{"formula": "rhombohedral Si3H12AlN", "sg": "R3m", "xc": "rVV10", "volume [Å3/atom]": 11.4}
{"formula": "Sc3InO", "sg": "Pm-3m", "case": "+1.5% uniaxial strain along [111], other dimensions held", "xc": "LAK", "average DOS within approximately ±0.2 eV of the Fermi level [states/eV per atom]": 0.751, "ΔE vs. the undeformed cell [meV/atom]": 1.627, "uniaxial stress σ (positive in tension) [GPa]": 2.904}